Calculated properties

| formula | system | theory | remark | ¹⁷O quadrupole coupling constant (C_Q) [MHz] |
|---|---|---|---|---|
| InGaZnO4 in a low-density amorphous state at 4.75 g/cm³ | O atom (bonded to 1 In, 1 Ga and 1 Zn; 3.41 Å from the defect) at an O vacancy holding one H (charge -1; as H on metal; the missing O was bonded to 2 In and 1 Ga; nearest metals Ga at 1.6 Å, In at 2.3 Å, Ga at 3.3 Å, In at 3.6 Å and In at 3.7 Å) | HSE06 on r2SCAN geometries | such values missed their lab check; a learned potential made the glass; metals trap two of the electrons, and in HSE06 such forms are almost never as stable as charge +1 | 4.94 |